Simulation summary

[r²SCAN+D4] vulcanite CuTe (Pmmn): net magnetic moment = 0.00 μB per atom
[r²SCAN+rVV10] CuCdAlTe3 (Cm): net magnetic moment = 0.00 μB per atom
[r²SCAN+rVV10] ZnSn7O8 (R3): net magnetic moment = 0.00 μB per atom
[r²SCAN+rVV10] Rb2(OH)I (P4mm): net magnetic moment = 0.00 μB per atom
[r²SCAN+U] iron tetrafluoride (FeF4) (R-3c): net magnetic moment = 0.00 μB per atom
[r²SCAN+U] W5TeO18 (P-3): net magnetic moment = 0.00 μB per atom
[r2SCAN] Sc3GeO (Pm-3m): net magnetic moment = 0.00 μB per atom
[r2SCAN] HgZn3Sb8 (P21): net magnetic moment = 0.00 μB per atom